Crystal  Symmetry  Functional  Site-projected magnetic moment of V [μB]
Ti5VMn6  Immm  r2SCAN  -1.78